First-principles data

Formula & System & Theory & Remark & Overall energy change of reaction from isolated reactants to isolated products [eV] \\
\hline
clean molybdenum (110) surface & reaction [C4H11O3Si]H* + MoO2Cl2 → [C4H11O3Si]MoO2Cl* + HCl at a full inhibitor layer of butyltrihydroxysilane (bound by Si(nBu)(OH)3 → SiC4H11O3* + ½ H2; 5.2 per nm²), 1.54 nm² periodic slab model & rev-vdW-DF2//r²SCAN+rVV10 & not checked against measurements; the reference layer relaxed to a lower form & 0.30 \\